DFT results

TlCu2Se2 (I4/mmm) by r²SCAN → EFG V$_{zz}$ (Cu) 1.85 ×10²¹ V/m², asymmetry parameter of the electric field gradient at Cu 0.00, magnitude of the Cu quadrupole coupling constant 9.82 MHz, max. NQR freq. (Cu) 4.91 MHz, EFG V$_{zz}$ (Se) -5.16 ×10²¹ V/m², asymmetry parameter of the electric field gradient at Se 0.00
CaLa2RuC4 (C2/m) by r²SCAN → EFG V$_{zz}$ (Ca) 8.06 ×10²¹ V/m², asymmetry parameter of the electric field gradient at Ca 0.23, magnitude of the Ca quadrupole coupling constant 7.95 MHz, max. NQR freq. (Ca) 1.70 MHz, EFG V$_{zz}$ (La) -12.3 ×10²¹ V/m², asymmetry parameter of the electric field gradient at La 0.07
monoclinic CdGa$_{2}$O$_{6}$Te (C2/c, monoclinic) by r²SCAN → EFG V$_{zz}$ (Cd) 7.78 ×10²¹ V/m², asymmetry parameter of the electric field gradient at Cd 0.38, EFG V$_{zz}$ (Ga) 5.77 ×10²¹ V/m², asymmetry parameter of the electric field gradient at Ga 0.87, magnitude of the Ga quadrupole coupling constant 23.9 MHz, max. NQR freq. (Ga) 13.3 MHz
orthorhombic Ca$_{3}$In$_{2}$Rh$_{2}$ (Pbcm, orthorhombic) by r²SCAN → EFG V$_{zz}$ (Rh) -7.64 ×10²¹ V/m², asymmetry parameter of the electric field gradient at Rh 0.75
tetragonal Cl$_{4}$RaSr (P4/mmm, tetragonal) by r2SCAN+rVV10 → EFG V$_{zz}$ (Cl) -1.64 ×10²¹ V/m², asymmetry parameter of the electric field gradient at Cl 0.89, magnitude of the Cl quadrupole coupling constant 3.24 MHz, max. NQR freq. (Cl) 1.82 MHz
tetragonal Ge$_{4}$La$_{2}$Pd$_{3}$Ti (P-4m2, tetragonal) by r²SCAN → EFG V$_{zz}$ (La) 3.84 ×10²¹ V/m², asymmetry parameter of the electric field gradient at La 0.68, magnitude of the La quadrupole coupling constant 19.1 MHz, max. NQR freq. (La) 3.89 MHz, EFG V$_{zz}$ (Ti) 0.21 ×10²¹ V/m², asymmetry parameter of the electric field gradient at Ti 0.00
BiFeO4 (I41/a) by r2SCAN+U → EFG V$_{zz}$ (Bi) 24.6 ×10²¹ V/m², asymmetry parameter of the electric field gradient at Bi 0.00, magnitude of the Bi quadrupole coupling constant 251 MHz, max. NQR freq. (Bi) 41.9 MHz, EFG V$_{zz}$ (Fe) 8.27 ×10²¹ V/m², asymmetry parameter of the electric field gradient at Fe 0.00
rhombohedral Ca$_{2}$Y$_{2}$Zn$_{3}$ (R-3m, rhombohedral) by r²SCAN → EFG V$_{zz}$ (Ca) -1.23 ×10²¹ V/m², asymmetry parameter of the electric field gradient at Ca 0.00, magnitude of the Ca quadrupole coupling constant 1.21 MHz, max. NQR freq. (Ca) 0.260 MHz, EFG V$_{zz}$ (Y) 3.44 ×10²¹ V/m², asymmetry parameter of the electric field gradient at Y 0.00
monoclinic F$_{7}$RbSb$_{2}$ (P2$_{1}$/c, monoclinic) by r2SCAN+rVV10 → EFG V$_{zz}$ (Rb) 3.20 ×10²¹ V/m², asymmetry parameter of the electric field gradient at Rb 0.81, magnitude of the Rb quadrupole coupling constant 10.3 MHz, max. NQR freq. (Rb) 5.70 MHz
rhombohedral Ag$_{8}$AlCa$_{3}$ (R3m, rhombohedral) by r²SCAN → EFG V$_{zz}$ (Al) 0.10 ×10²¹ V/m², asymmetry parameter of the electric field gradient at Al 0.00, magnitude of the Al quadrupole coupling constant 0.368 MHz, max. NQR freq. (Al) 0.110 MHz
TlInP2Se6 (P-1) by r2SCAN+rVV10 → EFG V$_{zz}$ (Tl) -7.71 ×10²¹ V/m², asymmetry parameter of the electric field gradient at Tl 0.68, EFG V$_{zz}$ (In) -2.24 ×10²¹ V/m², asymmetry parameter of the electric field gradient at In 0.75, magnitude of the In quadrupole coupling constant 41.8 MHz, max. NQR freq. (In) 6.64 MHz
monoclinic I$_{6}$PaTl (C2/m, monoclinic) by r2SCAN+rVV10 → EFG V$_{zz}$ (Tl) -6.34 ×10²¹ V/m², asymmetry parameter of the electric field gradient at Tl 0.85, EFG V$_{zz}$ (Pa) 1.39 ×10²¹ V/m², asymmetry parameter of the electric field gradient at Pa 0.14
Fe2Ni2Cu (C2/m) by r²SCAN → EFG V$_{zz}$ (Cu) 1.15 ×10²¹ V/m², asymmetry parameter of the electric field gradient at Cu 0.60, magnitude of the Cu quadrupole coupling constant 6.13 MHz, max. NQR freq. (Cu) 3.24 MHz
hexagonal F$_{9}$Hg$_{3}$Rb (P6/mmm, hexagonal) by r²SCAN → EFG V$_{zz}$ (Rb) 1.35 ×10²¹ V/m², asymmetry parameter of the electric field gradient at Rb 0.00, magnitude of the Rb quadrupole coupling constant 4.37 MHz, max. NQR freq. (Rb) 2.19 MHz
tetragonal ordered BaZn$_{2}$Sn$_{1.5}$Ge$_{0.5}$ (P-4m2, tetragonal) by r²SCAN → EFG V$_{zz}$ (Ba) 3.17 ×10²¹ V/m², asymmetry parameter of the electric field gradient at Ba 0.14, magnitude of the Ba quadrupole coupling constant 18.1 MHz, max. NQR freq. (Ba) 9.07 MHz, EFG V$_{zz}$ (Ge) -14.2 ×10²¹ V/m², asymmetry parameter of the electric field gradient at Ge 0.00
tetragonal GaHfRu$_{2}$ (P4/mmm, tetragonal) by r²SCAN → EFG V$_{zz}$ (Ru) -5.73 ×10²¹ V/m², asymmetry parameter of the electric field gradient at Ru 0.52, magnitude of the Ru quadrupole coupling constant 63.7 MHz, max. NQR freq. (Ru) 18.2 MHz, EFG V$_{zz}$ (Hf) -2.26 ×10²¹ V/m², asymmetry parameter of the electric field gradient at Hf 0.00
orthorhombic NNiZr$_{3}$ (Cmcm, orthorhombic) by r²SCAN → EFG V$_{zz}$ (Ni) -4.26 ×10²¹ V/m², asymmetry parameter of the electric field gradient at Ni 0.85, magnitude of the Ni quadrupole coupling constant 16.7 MHz, max. NQR freq. (Ni) 9.29 MHz, EFG V$_{zz}$ (N) -0.43 ×10²¹ V/m², asymmetry parameter of the electric field gradient at N 0.77
CaFeSi2O6 (C2/c) by r2SCAN+U → EFG V$_{zz}$ (Si) -4.56 ×10²¹ V/m², asymmetry parameter of the electric field gradient at Si 0.49
LaCuGeN (P4/nmm) by r²SCAN → EFG V$_{zz}$ (La) -5.82 ×10²¹ V/m², asymmetry parameter of the electric field gradient at La 0.00, magnitude of the La quadrupole coupling constant 29.0 MHz, max. NQR freq. (La) 6.22 MHz, EFG V$_{zz}$ (Cu) -1.37 ×10²¹ V/m², asymmetry parameter of the electric field gradient at Cu 0.00
orthorhombic B$_{4}$HfNi$_{2}$ (Immm, orthorhombic) by r²SCAN → EFG V$_{zz}$ (Hf) -12.5 ×10²¹ V/m², asymmetry parameter of the electric field gradient at Hf 0.56, magnitude of the Hf quadrupole coupling constant 1021 MHz, max. NQR freq. (Hf) 212 MHz, EFG V$_{zz}$ (Ni) 2.73 ×10²¹ V/m², asymmetry parameter of the electric field gradient at Ni 0.69
orthorhombic Au$_{2}$GaMg$_{8}$ (Immm, orthorhombic) by r²SCAN → EFG V$_{zz}$ (Ga) -3.16 ×10²¹ V/m², asymmetry parameter of the electric field gradient at Ga 0.31, magnitude of the Ga quadrupole coupling constant 13.1 MHz, max. NQR freq. (Ga) 6.63 MHz
orthorhombic CdCs$_{2}$S$_{4}$Zr (Fddd, orthorhombic) by r2SCAN+rVV10 → EFG V$_{zz}$ (Cs) 4.86 ×10²¹ V/m², asymmetry parameter of the electric field gradient at Cs 0.16, magnitude of the Cs quadrupole coupling constant 0.403 MHz, max. NQR freq. (Cs) 0.086 MHz, EFG V$_{zz}$ (Cd) -7.09 ×10²¹ V/m², asymmetry parameter of the electric field gradient at Cd 0.12
tetragonal Fr$_{3}$H$_{5}$Mn (I4/mcm, tetragonal) by r2SCAN+rVV10 → EFG V$_{zz}$ (Mn) -0.71 ×10²¹ V/m², asymmetry parameter of the electric field gradient at Mn 0.01, magnitude of the Mn quadrupole coupling constant 5.63 MHz, max. NQR freq. (Mn) 1.69 MHz
tetragonal Au$_{2}$MgPd$_{6}$ (P4$_{2}$/mnm, tetragonal) by r²SCAN → EFG V$_{zz}$ (Mg) 0.09 ×10²¹ V/m², asymmetry parameter of the electric field gradient at Mg 0.77, magnitude of the Mg quadrupole coupling constant 0.447 MHz, max. NQR freq. (Mg) 0.123 MHz
orthorhombic Ag$_{2}$Sb$_{2}$Y (Cmcm, orthorhombic) by r²SCAN → EFG V$_{zz}$ (Y) 1.75 ×10²¹ V/m², asymmetry parameter of the electric field gradient at Y 0.15
rhombohedral In$_{2}$Nb$_{2}$S$_{6}$Ta (R32, rhombohedral) by r2SCAN+rVV10 → EFG V$_{zz}$ (In) -3.61 ×10²¹ V/m², asymmetry parameter of the electric field gradient at In 0.00, magnitude of the In quadrupole coupling constant 67.4 MHz, max. NQR freq. (In) 11.2 MHz, EFG V$_{zz}$ (Ta) -10.9 ×10²¹ V/m², asymmetry parameter of the electric field gradient at Ta 0.00
hexagonal C$_{2}$InSnTa$_{4}$ (P-6m2, hexagonal) by r²SCAN → EFG V$_{zz}$ (C) 0.11 ×10²¹ V/m², asymmetry parameter of the electric field gradient at C 0.00
CaPtZn2Si (Imm2) by r²SCAN → EFG V$_{zz}$ (Ca) -0.13 ×10²¹ V/m², asymmetry parameter of the electric field gradient at Ca 0.55, magnitude of the Ca quadrupole coupling constant 0.126 MHz, max. NQR freq. (Ca) 0.026 MHz, EFG V$_{zz}$ (Si) -1.08 ×10²¹ V/m², asymmetry parameter of the electric field gradient at Si 0.42
hexagonal ordered Y$_{2}$CTe$_{0.5}$Se$_{0.5}$ (P-6m2, hexagonal) by r²SCAN → EFG V$_{zz}$ (C) 0.33 ×10²¹ V/m², asymmetry parameter of the electric field gradient at C 0.00, EFG V$_{zz}$ (Te) 10.9 ×10²¹ V/m², asymmetry parameter of the electric field gradient at Te 0.00, EFG V$_{zz}$ (Se) 4.22 ×10²¹ V/m², asymmetry parameter of the electric field gradient at Se 0.00
monoclinic C$_{3}$In$_{3}$Ti$_{4}$W$_{2}$ (C2/c, monoclinic) by r²SCAN → EFG V$_{zz}$ (W) 8.84 ×10²¹ V/m², asymmetry parameter of the electric field gradient at W 0.36
triclinic K$_{2}$Sb$_{2}$Se$_{5}$ (P-1, triclinic) by r2SCAN+rVV10 → EFG V$_{zz}$ (K) -1.46 ×10²¹ V/m², asymmetry parameter of the electric field gradient at K 0.54, magnitude of the K quadrupole coupling constant 2.14 MHz, max. NQR freq. (K) 1.12 MHz, EFG V$_{zz}$ (Sb) -17.4 ×10²¹ V/m², asymmetry parameter of the electric field gradient at Sb 0.55
SrPd11Si (C2/m) by r²SCAN → EFG V$_{zz}$ (Sr) -0.78 ×10²¹ V/m², asymmetry parameter of the electric field gradient at Sr 0.93, magnitude of the Sr quadrupole coupling constant 5.78 MHz, max. NQR freq. (Sr) 0.892 MHz, EFG V$_{zz}$ (Si) -4.98 ×10²¹ V/m², asymmetry parameter of the electric field gradient at Si 0.87